{"compound": "ordered W0.4Mo0.6SSe", "space_group": "#8", "system": "2D sheet, 1 layer", "method": "HSE06+D3(BJ)", "computed lowest direct bandgap [eV]": 2.034}
{"compound": "(10-11) Nb3N2 surface", "space_group": "#167", "system": "6.5 Å film", "method": "GGA-PBEsol", "computed energy gap [eV]": 0.00}